DFT results

* gas-phase reaction TiCl3I → TiCl2I + Cl: a collision-limit estimate on CCSD(T)//PBE0-D3(BJ) (remark: not checked against measurements) log10(k∞,max/s⁻¹) at 200 °C -24.3, log10(k∞,max/s⁻¹) at 300 °C -17.1, log10(k∞,max/s⁻¹) at 400 °C -12.0
* the gas-phase reaction Mg(NEtMe)2 → Mg(NEtMe) + NEtMe: a collision-limit estimate on PBE0-D3(BJ) (remark: not checked against measurements) log10(k∞,max/s⁻¹) at 200 °C -10.1, log10(k∞,max/s⁻¹) at 300 °C -4.9, log10(k∞,max/s⁻¹) at 400 °C -1.2
* gas-phase reaction MoCl5(NH2Me) → MoCl5 + MeNH2: a collision-limit estimate on r²SCAN-D4//PBE0-D3(BJ) (remark: not checked against measurements) log10(k∞,max/s⁻¹) at 200 °C 5.8, log10(k∞,max/s⁻¹) at 300 °C 8.0, log10(k∞,max/s⁻¹) at 400 °C 9.5
* gas-phase reaction SnMe(OMe)3 → SnMe(OMe)2 + OMe: a collision-limit estimate on ωB97M(2)//PBE0-D3(BJ) (remark: not checked against measurements) log10(k∞,max/s⁻¹) at 200 °C -16.5, log10(k∞,max/s⁻¹) at 300 °C -10.2, log10(k∞,max/s⁻¹) at 400 °C -5.8
* the gas-phase reaction AsMe2(OiPr) → AsMe2 + OiPr: a collision-limit estimate on CCSD(T)//PBE0-D3(BJ) (remark: not checked against measurements) log10(k∞,max/s⁻¹) at 200 °C -15.0, log10(k∞,max/s⁻¹) at 300 °C -9.0, log10(k∞,max/s⁻¹) at 400 °C -4.8
* gas-phase reaction Nb(NtBu)(OMe)3 → Nb(NtBu)(OMe)2 + OMe: a collision-limit estimate on PBE0-D3(BJ) (remark: not checked against measurements) log10(k∞,max/s⁻¹) at 200 °C -26.7, log10(k∞,max/s⁻¹) at 300 °C -18.5, log10(k∞,max/s⁻¹) at 400 °C -12.8
* gas-phase reaction Zr(MeCp)2Me(OMe) → Zr(MeCp)2Me + OMe: a collision-limit estimate on ωB97M-V//PBE0-D3(BJ) (remark: not checked against measurements) log10(k∞,max/s⁻¹) at 200 °C -26.9, log10(k∞,max/s⁻¹) at 300 °C -18.8, log10(k∞,max/s⁻¹) at 400 °C -13.1
* the gas-phase reaction MoO2Cl2(NH2Me) → MoO2Cl2 + MeNH2: a collision-limit estimate on ωB97M(2)//PBE0-D3(BJ) (remark: not checked against measurements) log10(k∞,max/s⁻¹) at 200 °C 8.9, log10(k∞,max/s⁻¹) at 300 °C 10.6, log10(k∞,max/s⁻¹) at 400 °C 11.8
* gas-phase reaction Si(NMe2)3(OH) → Si(NMe2)3 + OH: a collision-limit estimate on ωB97M(2)//PBE0-D3(BJ) (remark: not checked against measurements) log10(k∞,max/s⁻¹) at 200 °C -43.2, log10(k∞,max/s⁻¹) at 300 °C -32.4, log10(k∞,max/s⁻¹) at 400 °C -24.9
* gas-phase reaction GeH3(nPr) → GeH3 + nPr: a collision-limit estimate on r²SCAN-D4//PBE0-D3(BJ) (remark: not checked against measurements) log10(k∞,max/s⁻¹) at 200 °C -12.5, log10(k∞,max/s⁻¹) at 300 °C -7.0, log10(k∞,max/s⁻¹) at 400 °C -3.1
* gas-phase reaction AlH3(NHMe2) → AlH3 + HNMe2: a collision-limit estimate on ωB97M(2)//PBE0-D3(BJ) (remark: not checked against measurements) log10(k∞,max/s⁻¹) at 200 °C 2.6, log10(k∞,max/s⁻¹) at 300 °C 5.2, log10(k∞,max/s⁻¹) at 400 °C 6.9
* gas-phase reaction GaMe2(OSiH3) → GaMe2 + OSiH3: a collision-limit estimate on r²SCAN-D4//PBE0-D3(BJ) (remark: not checked against measurements) log10(k∞,max/s⁻¹) at 200 °C -32.1, log10(k∞,max/s⁻¹) at 300 °C -23.3, log10(k∞,max/s⁻¹) at 400 °C -17.1
* the gas-phase reaction SiMe3 → SiMe2 + Me: a collision-limit estimate on CCSD(T)//PBE0-D3(BJ) (remark: not checked against measurements) log10(k∞,max/s⁻¹) at 200 °C -10.3, log10(k∞,max/s⁻¹) at 300 °C -5.3, log10(k∞,max/s⁻¹) at 400 °C -1.9
* gas-phase reaction AlHF2 → AlF2 + H: a collision-limit estimate on ωB97M-V//PBE0-D3(BJ) (remark: not checked against measurements) log10(k∞,max/s⁻¹) at 200 °C -23.7, log10(k∞,max/s⁻¹) at 300 °C -16.7, log10(k∞,max/s⁻¹) at 400 °C -11.7
* gas-phase reaction Ta(SiH3)F4 → TaF4 + SiH3: a collision-limit estimate on PBE0-D3(BJ) (remark: not checked against measurements) log10(k∞,max/s⁻¹) at 200 °C -5.8, log10(k∞,max/s⁻¹) at 300 °C -1.6, log10(k∞,max/s⁻¹) at 400 °C 1.3
* the gas-phase reaction AlH2(NMe2) → AlH2 + NMe2: a collision-limit estimate on r²SCAN-D4//PBE0-D3(BJ) (remark: not checked against measurements) log10(k∞,max/s⁻¹) at 200 °C -21.7, log10(k∞,max/s⁻¹) at 300 °C -14.6, log10(k∞,max/s⁻¹) at 400 °C -9.7
* gas-phase reaction CuMe → Cu + Me: a collision-limit estimate on r²SCAN-D4//PBE0-D3(BJ) (remark: not checked against measurements) log10(k∞,max/s⁻¹) at 200 °C -10.7, log10(k∞,max/s⁻¹) at 300 °C -6.0, log10(k∞,max/s⁻¹) at 400 °C -2.7
* the gas-phase reaction AlCl2(OSiH3) → AlCl(OSiH3) + Cl: a collision-limit estimate on PBE0-D3(BJ) (remark: not checked against measurements) log10(k∞,max/s⁻¹) at 200 °C -34.9, log10(k∞,max/s⁻¹) at 300 °C -25.8, log10(k∞,max/s⁻¹) at 400 °C -19.4
* gas-phase reaction BCl2Br → BClBr + Cl: a collision-limit estimate on CCSD(T)//PBE0-D3(BJ) (remark: not checked against measurements) log10(k∞,max/s⁻¹) at 200 °C -36.2, log10(k∞,max/s⁻¹) at 300 °C -26.9, log10(k∞,max/s⁻¹) at 400 °C -20.4
* gas-phase reaction Ir(allyl)(C2H4)2 → Ir(C2H4)2 + allyl: a collision-limit estimate on ωB97M-V//PBE0-D3(BJ) (remark: not checked against measurements) log10(k∞,max/s⁻¹) at 200 °C -8.8, log10(k∞,max/s⁻¹) at 300 °C -3.8, log10(k∞,max/s⁻¹) at 400 °C -0.4
* the gas-phase reaction MnCp(CO)2(N2) → MnCp(CO)2 + N2: a collision-limit estimate on CCSD(T)//PBE0-D3(BJ) (remark: not checked against measurements; a ground state's spin is unsure) log10(k∞,max/s⁻¹) at 200 °C 6.0, log10(k∞,max/s⁻¹) at 300 °C 8.2, log10(k∞,max/s⁻¹) at 400 °C 9.7
* gas-phase reaction AgCl(PEt3) → AgCl + PEt3: a collision-limit estimate on PBE0-D3(BJ) (remark: not checked against measurements) log10(k∞,max/s⁻¹) at 200 °C -3.7, log10(k∞,max/s⁻¹) at 300 °C 0.2, log10(k∞,max/s⁻¹) at 400 °C 2.8
* gas-phase reaction Sc(allyl)3 → Sc(allyl)2 + allyl: a collision-limit estimate on ωB97M(2)//PBE0-D3(BJ) (remark: not checked against measurements) log10(k∞,max/s⁻¹) at 200 °C -14.4, log10(k∞,max/s⁻¹) at 300 °C -8.6, log10(k∞,max/s⁻¹) at 400 °C -4.5
* gas-phase reaction GeCl3(NHEt) → GeCl3 + NHEt: a collision-limit estimate on CCSD(T)//PBE0-D3(BJ) (remark: not checked against measurements) log10(k∞,max/s⁻¹) at 200 °C -18.0, log10(k∞,max/s⁻¹) at 300 °C -11.4, log10(k∞,max/s⁻¹) at 400 °C -6.8
* the gas-phase reaction Co(CO)2(NO)(NCMe) → Co(CO)2(NO) + MeCN, NCMe: acetonitrile: a collision-limit estimate on ωB97M(2)//PBE0-D3(BJ) (remark: not checked against measurements) log10(k∞,max/s⁻¹) at 200 °C 2.4, log10(k∞,max/s⁻¹) at 300 °C 5.1, log10(k∞,max/s⁻¹) at 400 °C 7.0
* gas-phase reaction BH2I → BH2 + I: a collision-limit estimate on PBE0-D3(BJ) (remark: not checked against measurements) log10(k∞,max/s⁻¹) at 200 °C -23.3, log10(k∞,max/s⁻¹) at 300 °C -16.4, log10(k∞,max/s⁻¹) at 400 °C -11.5
* gas-phase reaction [ZnCl2]2 → 2 ZnCl2: a collision-limit estimate on ωB97M-V//PBE0-D3(BJ) (remark: not checked against measurements) log10(k∞,max/s⁻¹) at 200 °C 7.1, log10(k∞,max/s⁻¹) at 300 °C 8.7, log10(k∞,max/s⁻¹) at 400 °C 9.9
* gas-phase reaction InCl2Br → InCl2 + Br: a collision-limit estimate on ωB97M(2)//PBE0-D3(BJ) (remark: not checked against measurements) log10(k∞,max/s⁻¹) at 200 °C -17.9, log10(k∞,max/s⁻¹) at 300 °C -11.8, log10(k∞,max/s⁻¹) at 400 °C -7.6
* gas-phase reaction [Ir(CO)4]2 → 2 Ir(CO)4: a collision-limit estimate on ωB97M(2)//PBE0-D3(BJ) (remark: not checked against measurements; the dimer is a loose pair) log10(k∞,max/s⁻¹) at 200 °C -4.8, log10(k∞,max/s⁻¹) at 300 °C -0.4, log10(k∞,max/s⁻¹) at 400 °C 2.6
* the gas-phase reaction Ni(CO)3(N2) → Ni(CO)2(N2) + CO: a collision-limit estimate on r²SCAN-D4//PBE0-D3(BJ) (remark: not checked against measurements) log10(k∞,max/s⁻¹) at 200 °C 3.7, log10(k∞,max/s⁻¹) at 300 °C 6.2, log10(k∞,max/s⁻¹) at 400 °C 7.9
* gas-phase reaction SiH2(C2H4) → SiH2 + C2H4: a collision-limit estimate on PBE0-D3(BJ) (remark: not checked against measurements) log10(k∞,max/s⁻¹) at 200 °C -5.7, log10(k∞,max/s⁻¹) at 300 °C -1.6, log10(k∞,max/s⁻¹) at 400 °C 1.3
* the gas-phase reaction Rh(C5Me5)(chd) → Rh(C5Me5) + chd, chd: 1,3-cyclohexadiene: a collision-limit estimate on CCSD(T)//PBE0-D3(BJ) (remark: not checked against measurements) log10(k∞,max/s⁻¹) at 200 °C -21.0, log10(k∞,max/s⁻¹) at 300 °C -13.8, log10(k∞,max/s⁻¹) at 400 °C -8.7